Computed values

K dissolved interstitially in low-k organosilicate glass (SiCOH) with two CH3 groups for every three Si, q = +1 e, Fermi level in mid-gap, arithmetic mean over the global-minimum sites of the cells
functional: DD-PBE0 on r2SCAN geometries
remark: not checked against measurements; the glass is a bond-switching model
solution energy relative to an isolated K atom: -3.25 eV

isolated system of one neutral nickel atom and one neutral tellurium atom, lowest unrestricted SCF solution located
functional: scalar-relativistic LDA
remark: unlike r2SCAN's
N<sub>α</sub> − N<sub>β</sub> at R = 0.35 Å: 2
N<sub>α</sub> − N<sub>β</sub> at R = 0.4 Å: 0.00

gas-phase dissociative ionization e⁻ + InH2(NMe2) → InH2 + NMe2⁺ + 2 e⁻
functional: ωB97M-V//ωB97X-D3(BJ)
remark: not checked against measurements; a ground state's spin is unsure; the ion is taken intact, though it has a lower isomer
thermochemical onset at 0 K: 11.52 eV

gas-phase dissociative electron attachment e⁻ + C3F8 → n-C3F7 + F⁻, parent molecule: octafluoropropane
functional: r2SCAN-D4//ωB97X-D3(BJ)
remark: not checked against measurements
thermochemical onset at 0 K: 1.86 eV

amorphous Si<sub>3</sub>N<sub>4</sub> film surface with NH<sub>2</sub> and NH site densities of 4.3 and 4.3 nm⁻², respectively, reaction N-H* + AlMe2(OiPr) → N-AlMe2* + iPrOH (AlMe2(OiPr) = isopropoxodimethylaluminium), surface cell area 1.16 nm², p = 10 Pa
functional: transition-state theory on rev-vdW-DF2//r2SCAN+rVV10
remark: this method missed its lab check on sticking probabilities; a lower path may exist; its edge-sharing tetrahedra may be unusually reactive; one patch of a glass that a learned potential made; the slab has a lower form
log10(net TOF / s⁻¹) at 150 °C, without competing reactions: 4.2
log10(net TOF / s⁻¹) at 250 °C, without competing reactions: 4.3
log10(net TOF / s⁻¹) at 350 °C, without competing reactions: 4.3
log10(net TOF / s⁻¹) at 450 °C, without competing reactions: 4.0

methylated a-SiO<sub>2</sub> slab modeling SiOCH, bearing 2.8 Si-CH<sub>3</sub> groups and 1.4 OH groups per nm², MoO2Cl2 adsorbed on a full inhibitor layer of (dimethylamino)trimethylsilane (bound by SiMe3(NMe2) + H* → SiC3H9* + C2H7N; 0.7 per nm²), 1.45 nm² surface unit cell
functional: r2SCAN+rVV10
remark: not checked against measurements; one patch of a glass that a learned potential made; the slab may have a lower form
energy change on adsorption of the intact molecule (negative if bound): -0.47 eV

hydrogenated a-Si containing 10 atomic percent hydrogen (represented by H<sub>12</sub>Si<sub>108</sub>), reaction Si-Si + H2 → Si-H + H-Si of one molecule with one Si-Si bond, at one 2.33 Å bond picked as typical, with the attacked Si bonded to 4 Si, and the leaving Si to 4 Si at angles of 89°, 111° and 134° to the bond, at the transition state
functional: r2SCAN+rVV10
remark: a learned potential made the glass; other bonds change too
wavenumber of the imaginary mode with the remaining glass immobilised: 1242 cm-1
Si–Si distance between the attacked center and the leaving atom: 2.47 Å
Si(attacked)–H(attacking, from the molecule) distance: 1.68 Å
H···H distance (attacking atom of the molecule to transferred atom): 1.21 Å
distance between the leaving Si and the transferred H: 1.81 Å

monoclinic hafnium(IV) oxide, substitutional F impurity at the O site, three-coordinate oxygen site, charge state -1, defect density 1 × 10^20 cm^-3, without electron-phonon scattering
functional: PBEsol (partly with r2SCAN force constants) + T-matrix and Boltzmann transport
remark: the same calculation in r2SCAN missed its lab check on dopants that give free carriers; the defect's scattering is probably a little low; the change in the bonds probably reaches beyond the atoms calculated; the host's anharmonic force constants fit less well than usual; sensitive to a small gap between the defect's levels
average phonon-defect scattering rate at 1.5 THz: 4.4 ns⁻¹
average phonon-defect scattering rate at 2 THz: 15 ns⁻¹
average phonon-defect scattering rate at 3 THz: 60 ns⁻¹
average phonon-defect scattering rate at 4 THz: 71 ns⁻¹
average phonon-defect scattering rate at 6 THz: 63 ns⁻¹
average phonon-defect scattering rate at 8 THz: 92 ns⁻¹